{"compound": "2-atom Ru nanocluster on the hydroxylated α-Al2O3(0001) surface carrying 15.3 bridging OH per nm²", "system": "most stable configuration found, no reaction with the surface", "method": "r²SCAN+rVV10", "remark": "this method missed its lab check; rests on an intact structure that is metastable against reacting with the surface", "island binding energy per atom with respect to well-separated adatoms (> 0 if bound) [eV]": 1.30, "energy to remove one atom from the cluster as an isolated adatom [eV]": 2.60}
{"compound": "Pt_6 cluster on the clean m-HfO2(-111) surface", "system": "most stable configuration found, no reaction with the surface", "method": "r²SCAN+rVV10", "remark": "this method missed its lab check; rests on an intact structure that is metastable against reacting with the surface", "island binding energy per atom with respect to well-separated adatoms (> 0 if bound) [eV]": 1.38, "energy to remove one atom from the cluster as an isolated adatom [eV]": 1.44, "formation energy per atom relative to the bulk metal [eV]": 1.63, "binding energy per atom relative to free atoms (positive = bound) [eV]": 4.48, "reaction energy for dissociation into adsorbed fragments of 4 and 2 atoms [eV]": 1.44, "reaction energy for dissociation into adsorbed fragments of 3 and 3 atoms [eV]": 1.50}
{"compound": "5-atom rhodium cluster on the (111) surface of iridium", "system": "most stable configuration found, no reaction with the surface", "method": "RPBE", "remark": "the same calculation in r2SCAN+rVV10 missed its lab check; its magnetic state differs between methods", "island binding energy per atom with respect to well-separated adatoms (> 0 if bound) [eV]": 0.44, "formation energy per atom relative to the bulk metal [eV]": 0.57, "binding energy per atom relative to free atoms (positive = bound) [eV]": 4.42, "reaction energy for dissociation into adsorbed fragments of 3 and 2 atoms [eV]": 0.88}
{"compound": "Sn_4 cluster on the clean distorted cubic TaN(100) surface", "system": "most stable configuration found, no reaction with the surface", "method": "DFT-PBEsol", "remark": "the same calculation in r2SCAN+rVV10 missed its lab check; a soft, vacancy-free slab, unlike the real crystal", "island binding energy per atom with respect to well-separated adatoms (> 0 if bound) [eV]": 0.04, "energy to remove one atom from the cluster as an isolated adatom [eV]": 0.06, "reaction energy for dissociation into adsorbed fragments of 2 and 2 atoms [eV]": -0.03}
{"compound": "Ru_2 cluster on the clean m-ZrO2(-111) surface", "system": "most stable configuration found, no reaction with the surface", "method": "DFT-PBEsol", "remark": "the same calculation in r2SCAN+rVV10 missed its lab check; rests on an intact structure that is metastable against reacting with the surface", "island binding energy per atom with respect to well-separated adatoms (> 0 if bound) [eV]": 0.66, "energy to remove one atom from the cluster as an isolated adatom [eV]": 1.32}
{"compound": "a 6-atom Mn cluster on W(110)", "system": "lowest form found, unreacted with the surface", "method": "RPBE", "remark": "the same calculation in r2SCAN+rVV10 missed its lab check", "island binding energy per atom with respect to well-separated adatoms (> 0 if bound) [eV]": 0.26, "energy to remove one atom from the cluster as an isolated adatom [eV]": 0.42, "binding energy per atom relative to free atoms (positive = bound) [eV]": 3.31, "reaction energy for dissociation into adsorbed fragments of 4 and 2 atoms [eV]": 0.64, "reaction energy for dissociation into adsorbed fragments of 3 and 3 atoms [eV]": 0.64}
{"compound": "a 5-atom Rh cluster on α-cristobalite SiO2(101) with 4.9 Si-CH3 per nm²", "system": "lowest form found, unreacted with the surface", "method": "r²SCAN+rVV10", "remark": "this method missed its lab check; an atom lies within the surface; rests on an intact structure that is metastable against reacting with the surface", "island binding energy per atom with respect to well-separated adatoms (> 0 if bound) [eV]": 1.41, "energy to remove one atom from the cluster as an isolated adatom [eV]": 2.06}
{"compound": "2-atom palladium cluster on the (111) surface of copper", "system": "most stable configuration found, no reaction with the surface", "method": "DFT-PBEsol", "remark": "the same calculation in r2SCAN+rVV10 missed its lab check", "island binding energy per atom with respect to well-separated adatoms (> 0 if bound) [eV]": 0.20, "energy to remove one atom from the cluster as an isolated adatom [eV]": 0.39, "formation energy per atom relative to the bulk metal [eV]": 0.78, "binding energy per atom relative to free atoms (positive = bound) [eV]": 3.67}
{"compound": "5-atom rhodium cluster on the (0001) surface of titanium", "system": "most stable configuration found, no reaction with the surface", "method": "DFT-PBEsol", "remark": "the same calculation in r2SCAN+rVV10 missed its lab check; includes a change of the slab's own moment; a larger cell may hold a lower, longer shape; the program warned about an electronic state; the slab's magnetism may be an artefact", "island binding energy per atom with respect to well-separated adatoms (> 0 if bound) [eV]": -0.05, "energy to remove one atom from the cluster as an isolated adatom [eV]": -0.09}
{"compound": "4-atom copper cluster on the (111) surface of silver", "system": "most stable configuration found, no reaction with the surface", "method": "DFT-PBEsol", "remark": "the same calculation in r2SCAN+rVV10 missed its lab check", "island binding energy per atom with respect to well-separated adatoms (> 0 if bound) [eV]": 0.39, "energy to remove one atom from the cluster as an isolated adatom [eV]": 0.70, "formation energy per atom relative to the bulk metal [eV]": 0.93, "binding energy per atom relative to free atoms (positive = bound) [eV]": 3.14, "reaction energy for dissociation into adsorbed fragments of 2 and 2 atoms [eV]": 1.00}
{"compound": "Ru_3 on TiN(111):NH, with NH in all sites of the next N layer", "system": "most stable configuration found, no reaction with the surface", "method": "RPBE", "remark": "the same calculation in r2SCAN+rVV10 missed its lab check; rests on an intact structure that is metastable against reacting with the surface; an idealized termination", "island binding energy per atom with respect to well-separated adatoms (> 0 if bound) [eV]": 0.37, "energy to remove one atom from the cluster as an isolated adatom [eV]": 1.17, "formation energy per atom relative to the bulk metal [eV]": 3.13, "binding energy per atom relative to free atoms (positive = bound) [eV]": 2.84}
{"compound": "a 5-atom Mo cluster on bare rutile TiO2(110)", "system": "lowest form found, unreacted with the surface", "method": "r²SCAN+rVV10", "remark": "this method missed its lab check; the program warned about an electronic state; depends on the slab's thickness", "island binding energy per atom with respect to well-separated adatoms (> 0 if bound) [eV]": 1.56, "energy to remove one atom from the cluster as an isolated adatom [eV]": 2.28, "formation energy per atom relative to the bulk metal [eV]": 2.00, "binding energy per atom relative to free atoms (positive = bound) [eV]": 3.99, "reaction energy for dissociation into adsorbed fragments of 3 and 2 atoms [eV]": 3.34}
{"compound": "a 3-atom Mo cluster on bare NiAl(110)", "system": "lowest form found, unreacted with the surface", "method": "RPBE", "remark": "the same calculation in r2SCAN+rVV10 missed its lab check; rests on an intact structure that is metastable against reacting with the surface", "island binding energy per atom with respect to well-separated adatoms (> 0 if bound) [eV]": 1.50, "energy to remove one atom from the cluster as an isolated adatom [eV]": 2.12, "formation energy per atom relative to the bulk metal [eV]": 1.75, "binding energy per atom relative to free atoms (positive = bound) [eV]": 3.90}
{"compound": "3-atom W cluster on Si(100)-(2×1):H with one H on each dimer atom", "system": "most stable structure found, including reactions with the surface", "method": "rev-vdW-DF2", "remark": "the same calculation in r2SCAN+rVV10 missed its lab check; an atom lies within the surface; includes the cost of raising sunken adatoms to the surface; it reacts with the surface, and a lower structure may well be missing", "island binding energy per atom with respect to well-separated adatoms (> 0 if bound) [eV]": 1.77}
{"compound": "6-atom rhodium cluster on the (110) surface of molybdenum", "system": "most stable configuration found, no reaction with the surface", "method": "RPBE", "remark": "the same calculation in r2SCAN+rVV10 missed its lab check", "island binding energy per atom with respect to well-separated adatoms (> 0 if bound) [eV]": 0.11, "energy to remove one atom from the cluster as an isolated adatom [eV]": 0.13, "formation energy per atom relative to the bulk metal [eV]": -0.57, "binding energy per atom relative to free atoms (positive = bound) [eV]": 5.56, "reaction energy for dissociation into adsorbed fragments of 4 and 2 atoms [eV]": 0.33, "reaction energy for dissociation into adsorbed fragments of 3 and 3 atoms [eV]": 0.38}
{"compound": "clean InP(110) surface with an adsorbed Ru_2 cluster", "system": "most stable structure found, including reactions with the surface", "method": "DFT-PBEsol", "remark": "the same calculation in r2SCAN+rVV10 missed its lab check; an atom lies within the surface; may include a change of the surface itself; it reacts with the surface, and a lower structure may well be missing", "island binding energy per atom with respect to well-separated adatoms (> 0 if bound) [eV]": 0.86}
{"compound": "3-atom Ti cluster on clean beta-phase Si3N4(0001)", "system": "most stable structure found, including reactions with the surface", "method": "r²SCAN+rVV10", "remark": "this method missed its lab check; it reacts with the surface, and a lower structure may well be missing; the surface is metastable, as it has a lower form", "island binding energy per atom with respect to well-separated adatoms (> 0 if bound) [eV]": -0.35, "formation energy per atom relative to the bulk metal [eV]": -1.14, "binding energy per atom relative to free atoms (positive = bound) [eV]": 6.01}
{"compound": "Ru3 cluster adsorbed on monolayer MoS2", "system": "most stable configuration found, no reaction with the surface", "method": "rev-vdW-DF2", "remark": "the same calculation in r2SCAN+rVV10 missed its lab check", "island binding energy per atom with respect to well-separated adatoms (> 0 if bound) [eV]": 1.03, "formation energy per atom relative to the bulk metal [eV]": 2.94, "binding energy per atom relative to free atoms (positive = bound) [eV]": 4.22}
{"compound": "a 2-atom In cluster on monolayer h-BN", "system": "lowest form found, unreacted with the surface", "method": "HSE06+D3(BJ)//r²SCAN+rVV10", "remark": "the same calculation in r2SCAN+rVV10 missed its lab check", "island binding energy per atom with respect to well-separated adatoms (> 0 if bound) [eV]": 0.64, "energy to remove one atom from the cluster as an isolated adatom [eV]": 1.28, "binding energy per atom relative to free atoms (positive = bound) [eV]": 1.06}
{"compound": "2-atom Mo cluster on Ru(0001), with a full layer of H in fcc hollows", "system": "most stable structure found, including reactions with the surface", "method": "RPBE", "remark": "the same calculation in r2SCAN+rVV10 missed its lab check; it reacts with the surface, and a lower structure may well be missing", "island binding energy per atom with respect to well-separated adatoms (> 0 if bound) [eV]": 0.79, "formation energy per atom relative to the bulk metal [eV]": 1.63, "binding energy per atom relative to free atoms (positive = bound) [eV]": 4.02}
{"compound": "2-atom tantalum cluster on the (111) surface of aluminum", "system": "most stable structure found, including reactions with the surface", "method": "r²SCAN+rVV10", "remark": "this method missed its lab check; includes a reaction with the surface", "island binding energy per atom with respect to well-separated adatoms (> 0 if bound) [eV]": 1.31, "energy to remove one atom from the cluster as an isolated adatom [eV]": 2.63, "formation energy per atom relative to the bulk metal [eV]": 2.69, "binding energy per atom relative to free atoms (positive = bound) [eV]": 5.61}
{"compound": "a 5-atom Mo cluster on bare β-Mo2N(001)", "system": "lowest form found, unreacted with the surface", "method": "RPBE", "remark": "the same calculation in r2SCAN+rVV10 missed its lab check", "island binding energy per atom with respect to well-separated adatoms (> 0 if bound) [eV]": 0.97, "energy to remove one atom from the cluster as an isolated adatom [eV]": 1.10, "formation energy per atom relative to the bulk metal [eV]": 1.40, "binding energy per atom relative to free atoms (positive = bound) [eV]": 4.25}
{"compound": "α-MoO3(010)-supported W_2 cluster (bare support)", "system": "most stable configuration found, no reaction with the surface", "method": "r²SCAN+rVV10", "remark": "this method missed its lab check; an atom lies within the surface; a much lower form may have been missed; rests on an intact structure that is metastable against reacting with the surface", "island binding energy per atom with respect to well-separated adatoms (> 0 if bound) [eV]": -0.29, "energy to remove one atom from the cluster as an isolated adatom [eV]": -0.57}
{"compound": "a 5-atom Pt cluster on Ta(110)", "system": "lowest form found, unreacted with the surface", "method": "r²SCAN+rVV10", "remark": "this method missed its lab check", "island binding energy per atom with respect to well-separated adatoms (> 0 if bound) [eV]": -0.02, "energy to remove one atom from the cluster as an isolated adatom [eV]": 0.02, "formation energy per atom relative to the bulk metal [eV]": -1.44, "binding energy per atom relative to free atoms (positive = bound) [eV]": 7.55, "reaction energy for dissociation into adsorbed fragments of 3 and 2 atoms [eV]": 0.18}
{"compound": "clean ZrN(100) surface with an adsorbed Ni_4 cluster", "system": "most stable configuration found, no reaction with the surface", "method": "r²SCAN+rVV10", "remark": "this method missed its lab check; the flat form isn't level", "island binding energy per atom with respect to well-separated adatoms (> 0 if bound) [eV]": 0.54, "energy to remove one atom from the cluster as an isolated adatom [eV]": 0.89, "formation energy per atom relative to the bulk metal [eV]": 0.99, "binding energy per atom relative to free atoms (positive = bound) [eV]": 3.86, "reaction energy for dissociation into adsorbed fragments of 2 and 2 atoms [eV]": 0.64}
{"compound": "a 4-atom Ta cluster on bare tetragonal W2N(001), of the β-Mo2N type", "system": "lowest form found, unreacted with the surface", "method": "r²SCAN+rVV10", "remark": "this method missed its lab check; rests on an intact structure that is metastable against reacting with the surface; the slab's magnetism may be an artefact; the surface is metastable, as it has a lower form", "island binding energy per atom with respect to well-separated adatoms (> 0 if bound) [eV]": 0.79, "energy to remove one atom from the cluster as an isolated adatom [eV]": 1.49, "formation energy per atom relative to the bulk metal [eV]": 0.79, "binding energy per atom relative to free atoms (positive = bound) [eV]": 7.51, "reaction energy for dissociation into adsorbed fragments of 2 and 2 atoms [eV]": 2.07}
{"compound": "clean GaN(10-10) surface with an adsorbed Rh_4 cluster", "system": "most stable configuration found, no reaction with the surface", "method": "HSE06+D3(BJ)//r²SCAN+rVV10", "remark": "the same calculation in r2SCAN+rVV10 missed its lab check; a larger cell may hold a lower, longer shape", "island binding energy per atom with respect to well-separated adatoms (> 0 if bound) [eV]": 0.66, "binding energy per atom relative to free atoms (positive = bound) [eV]": 3.50, "reaction energy for dissociation into adsorbed fragments of 2 and 2 atoms [eV]": 0.36}
{"compound": "a 4-atom Sb cluster on monolayer WSe2", "system": "lowest form found, unreacted with the surface", "method": "r²SCAN+rVV10", "remark": "this method missed its lab check", "island binding energy per atom with respect to well-separated adatoms (> 0 if bound) [eV]": 2.16, "energy to remove one atom from the cluster as an isolated adatom [eV]": 3.59, "binding energy per atom relative to free atoms (positive = bound) [eV]": 2.41, "reaction energy for dissociation into adsorbed fragments of 2 and 2 atoms [eV]": 3.30}
{"compound": "Ag_4/ZnO(10-10) (wurtzite, bare surface)", "system": "most stable configuration found, no reaction with the surface", "method": "HSE06+D3(BJ)//r²SCAN+rVV10", "remark": "the same calculation in r2SCAN+rVV10 missed its lab check", "island binding energy per atom with respect to well-separated adatoms (> 0 if bound) [eV]": 0.86, "binding energy per atom relative to free atoms (positive = bound) [eV]": 1.99, "reaction energy for dissociation into adsorbed fragments of 2 and 2 atoms [eV]": 0.37}